First-principles data

+0.5% strained Rh<sub>3</sub>Ru/Ru/Pt(111) surface
functional: our DFT code (PBE)
d-band centroid: -1.97 eV
energy of the most favorable exchange with the second layer: 0.19 eV
energy of adsorbed OH above the scaling-relation value: -0.17 eV
oxygen reduction overpotential: 1.72 V

beta-Li<sub>3</sub>N (P6<sub>3</sub>/mmc, no. 194)
functional: r2SCAN meta-GGA
volumetric mass density: 1.72 g/cm^3
energy relative to competing phases: 8 meV/atom
crystal binding energy relative to isolated atoms: 2.82 eV/atom
lab value: Li3N (phase not stated): density 1.27 g/cm³ (hexagonal)

Pt/Os(0001) at −1% strain, 285 °C
functional: VASP (RPBE)
d-band centroid: -2.56 eV
energy of the most favorable exchange with the second layer: 0.79 eV
adsorption energy (ΔE<sub>ads</sub>) for CO: -1.14 eV
atop M–CO stretch frequency: 480 cm-1

TlScF6 (R-3)
functional: r2SCAN, averaged at 300 K
average hole effective mass: 8.68 m_0

AgHg (Pmma, no. 51), (100) surface plane
functional: r2SCAN meta-GGA
surface energy σ: 0.57 J m-2

CsLiLa<sub>2</sub>O<sub>4</sub> (R3m, no. 160)
functional: the learned potential PET-MAD, at its own relaxed structure and not DFT's
mean atomic volume of the MLFF-optimized structure: 18.33 Å^3/atom
E<sub>f</sub> (MLIP energies, MLIP-relaxed geometries): -2.863 eV/atom
ML-potential decomposition energy (negative if stable, all structures relaxed with the same potential): 95 meV/atom

Si:B (2 B added, 3 Si removed, charge −2, geometry 633730)
functional: our DFT code (PBEsol)
energy difference ΔE with respect to the starting configuration: -0.40 eV

CeFe2Si2 (I4/mmm)
functional: r2SCAN meta-GGA
largest atom-resolved magnetic moment: 2.70 μB
saturation magnetization: 0.84 T
absolute DOS spin polarization at E<sub>F</sub>: 49 %
E(lowest non-FM order) − E(FM): 17 meV per magnetic atom

BaLu2O4 (Pnma)
functional: r2SCAN meta-GGA
volumetric mass density: 8.82 g/cm^3
energy relative to competing phases: -1 meV/atom
crystal binding energy relative to isolated atoms: 6.73 eV/atom

hBN with C on B(-1,0) B(1,2) N(0,1) N(1,1) and O on N(-1,1) and Be on B(-1,1) at (+1, 0)% strain
functional: r2SCAN ΔSCF energy and orbital transition dipole, with a fixed refractive index
radiative lifetime τ<sub>rad</sub>: 8.05 ns

ThPt<sub>2</sub> (I4/mmm, no. 139), (112) surface plane
functional: r2SCAN meta-GGA
work function φ: 3.81 eV

PmPdAs (P6<sub>3</sub>/mmc, no. 194), (10-12) surface plane
functional: r2SCAN meta-GGA
work function φ: 3.55 eV